With r2SCAN+U, we obtain for HgV$_{4}$O$_{10}$ (C2/m, #12) a Hg 5d electron count per atom (filled states) of 9.9, an E$_{F}$-referenced center of mass of the occupied Hg 5d partial DOS of -6.52 eV, a V 3d electron count per atom (filled states) of 2.9, an E$_{F}$-referenced center of mass of the occupied V 3d partial DOS of -5.08 eV, an O 2p electron count per atom (filled states) of 4.8 and an E$_{F}$-referenced center of mass of the occupied O 2p partial DOS of -4.49 eV.
Calculations on Mg$_{2}$PtO$_{4}$ (Imma, #74) with r²SCAN yield a Pt 5d electron count per atom (filled states) of 7.6, an occupied Pt 5d band centre relative to the VBM of -4.00 eV, an O 2p electron count per atom (filled states) of 5.2 and an occupied O 2p band centre relative to the VBM of -3.66 eV.